Computed values

the first intermediate in the aqueous cleavage of the Ga-As bond of GaCl2(H2O)-AsH2 (a cluster model of GaAs) by HBr, 3 further explicit waters, etchant at 1 mol/L, its parts already together, a path on which the metal first binds the new group; at this point: with the bond whole and a new group other than water on the metal; ωB97M-V/SMD//B3LYP-D4; Wiberg bond order (WBO) of the gallium–arsenic bond to the leaving group: 0.94; charge of the central Ga in Knizia's intrinsic atomic orbital scheme: 0.55 e; net atomic charge of the leaving As from IAO population analysis: -0.09 e; Wiberg index of the Ga–Br bond just formed: 0.82